First-principles data

At the DFT-PBEsol level, the band of the Si-O stretch of OH bonded to Si (mixed with the motion of the slab's own bonds; bend of OH bonded to Si; one mode per cell) at the reacting site before the step O-Hf(C5H5)(NMe2)(OH)* + H2O → O-Hf(C5H5)(OH)2* + HNMe2 (earlier: HfCp(NMe2)3 binds at O-H and loses NMe2 as HNMe2, then H2O replaces the grafted group's NMe2 with OH, releasing HNMe2) on SiO2(101) (α-cristobalite, 4.9 single silanols/nm²) (1.6 nm² cell) (remark: such values missed their lab check in r2SCAN+rVV10) shows a harmonic vibrational wavenumber ν̃ of 918 cm^-1.